{"formula": "gray selenium (Se)", "xc": "PET-OMAD-S (machine-learned potential)", "remark": "doubtful: it includes the strain energy of another functional's geometry", "energy per atom referenced to the P3121 structure [meV/atom]": -0.20}
{"formula": "trigonal titanium(IV) oxide (TiO2)", "sg": "P3_221, No. 154", "xc": "SevenNet-0 (machine-learned potential)", "energy per atom referenced to the P3121 structure [meV/atom]": 1.63}